Simulation summary

- Al3Au2RhZr3 (P-62m): r2SCAN meta-GGA L* value 75, CIELAB a* 3, CIELAB b* (+ yellow, − blue) -2, chroma C* 3
- ZnRhCa (Pnma): r2SCAN meta-GGA unscreened plasma energy of the conduction electrons 3.95 eV, minimum unscreened plasma energy over polarizations 3.31 eV, lowest bulk plasmon energy 9.38 eV, plasmonic figure of merit −ε′/ε″ at 633 nm 0.18, solar absorptance at zero transmittance 41 %, visible light transmittance of a 10 nm film 27 %
- C13H13N3O4 (Pc): r²SCAN+rVV10 electron effective mass along [010] 9.2 m₀, effective mass of electrons at an angle of 7° to the crystallographic c axis 12 m₀
- Ba2Sr3Mg3 (Immm): r2SCAN meta-GGA volume per atom 43 Å³/atom
- Cr2Tl2GeTe6 (C2/m): r²SCAN+rVV10 minimum chromium–tellurium bond distance d_min 2.73 Å, minimum germanium–tellurium bond distance d_min 2.85 Å, minimum thallium–tellurium bond distance d_min 3.27 Å
- PuK3Rb3Br8 (R-3m): r²SCAN+rVV10 calculated E_gap 0.2 eV
- CuAg2BrCl3 (R-3m): r²SCAN+U E_form -0.6 eV per atom
- Hg(NO3)I (Pnma): r²SCAN+rVV10 mean Bader atomic volume of mercury 21.1 Å³, mean Bader atomic volume of nitrogen 5.9 Å³, mean Bader atomic volume of iodine 43.0 Å³, mean Bader atomic volume of oxygen 15.5 Å³